First-principles data

Calculations on Zr3Co2 (space group C2/m) with r2SCAN + spin-orbit coupling yield a magneto-crystalline anisotropy energy density K<sub>MCA</sub> of 0.18 MJ/m³ and a MCA energy of 0.051 meV per magnetic atom.

Calculations on AuBiSeS (space group R3m) with r2SCAN+rVV10 yield an Au-site V<sub>zz</sub> of -44.4 ×10²¹ V/m² and a η of the EFG at Au of 0.00.

With HSE06 + spin-orbit coupling, we obtain for TiGeTe<sub>6</sub> (space group C2/m) an intrinsic thermopower at 600 K of -12 μV K⁻¹ and an intrinsic thermopower at 900 K of 3 μV K⁻¹.

With r2SCAN, we obtain for Ca4TbO(BO3)3 (space group Cm) (at 300 K) a lattice thermal conductivity κ<sub>L</sub> of an individual 100 nm crystallite along the c axis of 1.9 W/m-K.

Calculations on Pt<sub>9</sub>RhV<sub>2</sub> (space group P4/mmm) with r2SCAN yield a Curie–Weiss temperature of 291 K.

Calculations on electrons in Sb3O4F (space group P21/c) with HSE06 + spin-orbit coupling yield a maximum power factor divided by relaxation time at 300 K of 6.6 ×10¹⁰ W/(m K² s), a maximum power factor divided by relaxation time at 600 K of 17 ×10¹⁰ W/(m K² s) and a maximum power factor divided by relaxation time at 900 K of 29 ×10¹⁰ W/(m K² s).

With r2SCAN + spin-orbit coupling, we obtain for GaLa<sub>2</sub>N<sub>3</sub> (space group C2/c) a n<sub>i</sub>(900 K) of 8e+14 cm^-3.

Calculations on Al<sub>2</sub>AuMgBa (space group Imm2) with r2SCAN yield an Au-site V<sub>zz</sub> of 22.4 ×10²¹ V/m², a η of the EFG at Au of 0.05, a magnitude of the Au quadrupole coupling constant of 296 MHz and a highest zero-field quadrupole resonance frequency of the Au nuclei of 148 MHz.

Calculations on C14 Co<sub>3</sub>W<sub>2</sub>Si with r2SCAN + spin-orbit coupling yield a magneto-crystalline anisotropy energy density K<sub>MCA</sub> of -3.00 MJ/m³ and a MCA energy of -0.44 meV per magnetic atom.

Calculations on MnTe2 (space group Pnnm) with r2SCAN + spin-orbit coupling yield a magneto-crystalline anisotropy energy density K<sub>MCA</sub> of 0.053 MJ/m³ and a MCA energy of 0.028 meV per magnetic atom.

With r2SCAN with HSE06 band edges, we obtain for a Sc<sub>W</sub> center in orthorhombic W<sub>3</sub>Sc<sub>2</sub>O<sub>12</sub> (8d (0.14, 0.4, 0.38), at the defect's most favourable chemical potentials) (remark: further charges may be stable) a formation energy for E<sub>F</sub> in the middle of the band gap of 5.97 eV.

With r2SCAN + spin-orbit coupling, we obtain for Fe<sub>4</sub>MnTi<sub>5</sub> (space group P4/mmm) a magneto-crystalline anisotropy energy density K<sub>MCA</sub> of -0.030 MJ/m³ and a MCA energy of -0.024 meV per magnetic atom.

With r2SCAN, we obtain for MgSr<sub>4</sub> (space group I4/m) an unscreened plasma frequency of 2.43 eV, an rms electron group velocity at E<sub>F</sub> of 3.19 ×10⁵ m/s, a ρ<sub>0</sub> × λ of 30.3 ×10⁻¹⁶ Ω m², a smallest intraband plasma frequency of 2.31 eV, an ω<sub>p</sub>,max of 2.66 eV and a figure of merit ρλ along the optimal transport axis of 25.8 ×10⁻¹⁶ Ω m².

With r2SCAN shifted to the HSE06 gap, we obtain for TiFeKS<sub>3</sub> (space group Cmcm) a refractive index at 589 nm of 1.96.

Calculations on a-Mo<sub>67</sub>Nb<sub>33</sub> (at.%) with r2SCAN (remark: a learned potential made the glass) yield a modulus of elasticity in tension of 110.949 GPa.

With r2SCAN+rVV10 and r2SCAN, we obtain for Ca<sub>3</sub>Sr<sub>5</sub>Te<sub>8</sub> (space group R-3m) an electron polaron effective mass of 0.53 m₀.